Cs₂S₂ (#71); DFT-HSE06; theoretical band gap: 2.70 eV
LiKTe (#129); TDDFT on the F centre (PBE0, in an embedded cluster); mean energy of the F centre's absorption band by TDDFT: 2.19 eV; photon energy of the lowest part of the F centre's band by TDDFT: 2.053 eV; splitting of the F centre's band by TDDFT: 0.20 eV